Simulation summary

r2SCAN gives hexagonal intermetallic LuCo₅ (No. 191) an energy of formation of -0.13 eV/atom. PBEsol predicts that orthorhombic Sn₃SiC (No. 46) has an energy of formation of 0.37 eV/atom. PBEsol predicts that triclinic intermetallic Co₆PdPt₃Ni₄ (No. 1) has an energy of formation of -0.04 eV/atom. HSE06+D3(BJ) predicts that rhombohedral indium tin selenide (InSnSe) (No. 166) (remark: doubtful: it includes the strain energy of another functional's geometry) has an energy of formation of -0.32 eV/atom.